{"compound": "Zr2VC3", "space_group": "Immm", "method": "r2SCAN", "remark": "doubtful: it includes the strain energy of another functional's geometry", "mixing enthalpy with respect to Fm-3m ZrC and Fm-3m VC [meV atom⁻¹]": 146.6}